Computed values

When Hf₀.₅Zr₀.₅O₂ (polar orthorhombic, Pca2_1) co-doped with Al on 12.5% and Ge on 6.25% of cation sites, with charge-compensating vacancies on 3.12% of the O sublattice (stress-free, one quasi-random Hf13Zr13Al4Ge2O62 cell, uniform polarization reversal with the polar and spacer layers swapping roles) is calculated with r2SCAN+rVV10 (remark: this method missed its lab check; the polar phase is strongly distorted; another path to the same state is lower; real films switch at far lower fields), the intrinsic coercive field for forward switching, from the steepest slope of the energy path is 8.1 MV/cm and the Ec (intrinsic, max. path slope, backward) is 8.7 MV/cm.
When the polar o-phase of Hf₀.₅Zr₀.₅O₂ (Pca2_1) with Ge substituting 3.12% of the cations and 1.56% of the O sites left vacant without charge compensation (stress-free, one quasi-random Zr16Hf15GeO63 cell, uniform polarization reversal with the polar and spacer layers swapping roles) is calculated with r2SCAN+rVV10 (remark: this method missed its lab check; another path to the same state is lower; real films switch at far lower fields), the intrinsic coercive field for forward switching, from the steepest slope of the energy path is 16.1 MV/cm and the Ec (intrinsic, max. path slope, backward) is 14.9 MV/cm.
We ran LDA on polar orthorhombic (Pca21) ZrO₂ ((111) film at -1% biaxial strain, uniform polarization reversal through the tetragonal structure) (remark: the same calculation in r2SCAN+rVV10 missed its lab check; real films switch at far lower fields) and found that its intrinsic coercive field for forward switching, from the steepest slope of the energy path is 10.7 MV/cm and its Ec (intrinsic, max. path slope, backward) is 10.7 MV/cm.
We ran PBEsol on Pca2₁ Hf₀.₅Zr₀.₅O₂ with 9.38% Ge on the cation sites (stress-free, one quasi-random Zr15Hf14Ge3O64 cell, uniform polarization reversal with oxygen crossing the cation planes, through Pbcm) (remark: the same calculation in r2SCAN+rVV10 missed its lab check; real films switch at far lower fields) and found that its intrinsic coercive field for forward switching, from the steepest slope of the energy path is 18.7 MV/cm and its Ec (intrinsic, max. path slope, backward) is 19.0 MV/cm.
We ran PBEsol on Pca2₁ Hf₀.₅Zr₀.₅O₂ with 9.38% Ce on the cation sites (stress-free, one quasi-random Zr15Hf14Ce3O64 cell, uniform polarization reversal with the polar and spacer layers swapping roles) (remark: the same calculation in r2SCAN+rVV10 missed its lab check; another path to the same state is lower; real films switch at far lower fields) and found that its intrinsic coercive field for forward switching, from the steepest slope of the energy path is 14.0 MV/cm and its Ec (intrinsic, max. path slope, backward) is 14.0 MV/cm.
When wurtzite AlN containing 33.3 at.% indium relative to total cations ((0001) film at -2% biaxial strain, one quasi-random Al32In16N48 cell, uniform polarization reversal through the layered hexagonal structure) is calculated with LDA (remark: the same calculation in r2SCAN+rVV10 missed its lab check; real films switch at far lower fields), the intrinsic coercive field for forward switching, from the steepest slope of the energy path is 53.9 MV/cm and the Ec (intrinsic, max. path slope, backward) is 55.0 MV/cm.
When wurtzite Al₀.₆₇Sc₀.₃₃N containing 16.7 at.% lanthanum relative to total cations ((0001) film at 0% biaxial strain, one quasi-random Al24Sc16La8N48 cell, uniform polarization reversal through the layered hexagonal structure) is calculated with LDA (remark: the same calculation in r2SCAN+rVV10 missed its lab check; real films switch at far lower fields), the intrinsic coercive field for forward switching, from the steepest slope of the energy path is 23.1 MV/cm and the Ec (intrinsic, max. path slope, backward) is 30.1 MV/cm.
When calcium- and silicon-codoped wurtzite AlN, with 8.33% and 8.33% of cation sites occupied, respectively (stress-free, one quasi-random Al40Ca4Si4N48 cell, uniform polarization reversal through the layered hexagonal structure) is calculated with r2SCAN (remark: the same calculation in r2SCAN+rVV10 missed its lab check; real films switch at far lower fields), the intrinsic coercive field for forward switching, from the steepest slope of the energy path is 34.1 MV/cm and the Ec (intrinsic, max. path slope, backward) is 34.2 MV/cm.